VN(100) [Fm-3m]/IrP3(100) [Im-3] junction
functional: r²SCAN+rVV10
remark: this method failed a lab check: work of separation
work of separation W_sep: 1.33 J/m^2